DFT (PBEsol) run on titanium niobium oxide TiNbO4 (space group No. 115) finished: density of states within about 0.2 eV of the Fermi level = 0.674 states/eV per atom, spin polarisation near the Fermi level = 85.29 %, largest spin moment on one atom = 0.363 μB
LDA (VWN) run on nickel niobium selenide NiNbSe4, two-dimensional crystal finished: density of states within about 0.2 eV of the Fermi level = 0.391 states/eV per atom